Computed values

Calculations on MgRuSn4 (space group I4/mcm) with DFT (r2SCAN) yield a mean ε2 of the transitions between bands from 800 to 2500 nm of 25.8, a mean absorption of a small sphere in water from 700 to 1350 nm of 2.0 μm² per μm³ and a mean absorption of a small sphere in water from 400 to 700 nm of 9.0 μm² per μm³.
Calculations on Ho₃Sc₂Al₄ (space group P6₃/mcm) with DFT (r2SCAN) yield a mean ε2 of the transitions between bands from 800 to 2500 nm of 43.8, a mean absorption of a small sphere in water from 700 to 1350 nm of 4.9 μm² per μm³ and a mean absorption of a small sphere in water from 400 to 700 nm of 21.6 μm² per μm³.
With DFT (r2SCAN), we obtain for Y₅Ge₆ (space group Cmmm) a mean ε2 of the transitions between bands from 800 to 2500 nm of 28.8, a mean absorption of a small sphere in water from 700 to 1350 nm of 5.8 μm² per μm³ and a mean absorption of a small sphere in water from 400 to 700 nm of 13.7 μm² per μm³.
Calculations on Sr₇LaPt₂ (space group R3̄m) with DFT (r2SCAN) yield a mean ε2 of the transitions between bands from 800 to 2500 nm of 23.8, a mean absorption of a small sphere in water from 700 to 1350 nm of 9.7 μm² per μm³ and a mean absorption of a small sphere in water from 400 to 700 nm of 42.9 μm² per μm³.
Calculations on Y₅Pt₂In₄ (space group Pbam) with DFT (r2SCAN) yield a mean ε2 of the transitions between bands from 800 to 2500 nm of 33.2, a mean absorption of a small sphere in water from 700 to 1350 nm of 5.6 μm² per μm³ and a mean absorption of a small sphere in water from 400 to 700 nm of 15.7 μm² per μm³.
With r2SCAN+rVV10, we obtain for InSb₄Te₇ (space group P3̄m1) a mean ε2 of the transitions between bands from 800 to 2500 nm of 36.5, a mean absorption of a small sphere in water from 700 to 1350 nm of 2.3 μm² per μm³ and a mean absorption of a small sphere in water from 400 to 700 nm of 7.4 μm² per μm³.
With DFT (r2SCAN), we obtain for Ta₂NbRh (space group Fm3̄m) a mean ε2 of the transitions between bands from 800 to 2500 nm of 59.9, a mean absorption of a small sphere in water from 700 to 1350 nm of 2.8 μm² per μm³ and a mean absorption of a small sphere in water from 400 to 700 nm of 8.1 μm² per μm³.
With DFT (r2SCAN), we obtain for Pa2Fe3Co (space group P63/mmc) a mean ε2 of the transitions between bands from 800 to 2500 nm of 57.5, a mean absorption of a small sphere in water from 700 to 1350 nm of 3.0 μm² per μm³ and a mean absorption of a small sphere in water from 400 to 700 nm of 9.4 μm² per μm³.
With DFT (r2SCAN), we obtain for Rh2Ir (space group I41/amd) a mean ε2 of the transitions between bands from 800 to 2500 nm of 63.8, a mean absorption of a small sphere in water from 700 to 1350 nm of 1.6 μm² per μm³ and a mean absorption of a small sphere in water from 400 to 700 nm of 6.3 μm² per μm³.
With DFT (r2SCAN), we obtain for Pd₅HgS (space group P4/mmm) a mean ε2 of the transitions between bands from 800 to 2500 nm of 46.1, a mean absorption of a small sphere in water from 700 to 1350 nm of 3.8 μm² per μm³ and a mean absorption of a small sphere in water from 400 to 700 nm of 17.0 μm² per μm³.
With DFT (r2SCAN), we obtain for Na₂Zn₉Al₈ (space group P6₃/mmc) a mean ε2 of the transitions between bands from 800 to 2500 nm of 86.5, a mean absorption of a small sphere in water from 700 to 1350 nm of 1.8 μm² per μm³ and a mean absorption of a small sphere in water from 400 to 700 nm of 6.0 μm² per μm³.
With DFT (r2SCAN), we obtain for Ta₂Zn₃Al₁₄Ge (space group I4/mmm) a mean ε2 of the transitions between bands from 800 to 2500 nm of 104.1, a mean absorption of a small sphere in water from 700 to 1350 nm of 2.2 μm² per μm³ and a mean absorption of a small sphere in water from 400 to 700 nm of 8.6 μm² per μm³.
Calculations on Ca₃Pt₂Ga₂ (space group Pbcm) with DFT (r2SCAN) yield a mean ε2 of the transitions between bands from 800 to 2500 nm of 39.1, a mean absorption of a small sphere in water from 700 to 1350 nm of 4.7 μm² per μm³ and a mean absorption of a small sphere in water from 400 to 700 nm of 27.9 μm² per μm³.
Calculations on La₈Pt₃Te₅ (space group R3̄m) with DFT (r2SCAN) yield a mean ε2 of the transitions between bands from 800 to 2500 nm of 13.9, a mean absorption of a small sphere in water from 700 to 1350 nm of 13.1 μm² per μm³ and a mean absorption of a small sphere in water from 400 to 700 nm of 8.6 μm² per μm³.
With DFT (r2SCAN), we obtain for Ti₂GaO (space group P6₃/mmc) a mean ε2 of the transitions between bands from 800 to 2500 nm of 33.2, a mean absorption of a small sphere in water from 700 to 1350 nm of 3.6 μm² per μm³ and a mean absorption of a small sphere in water from 400 to 700 nm of 16.7 μm² per μm³.
Calculations on Ni₂Ir₂Pt (space group I4/mmm) with DFT (r2SCAN) yield a mean ε2 of the transitions between bands from 800 to 2500 nm of 88.3, a mean absorption of a small sphere in water from 700 to 1350 nm of 2.0 μm² per μm³ and a mean absorption of a small sphere in water from 400 to 700 nm of 9.9 μm² per μm³.